[LAK] Ni3Sb (space group P63/mmc): density of states within about 0.2 eV of the Fermi level = 0.738 states/eV per atom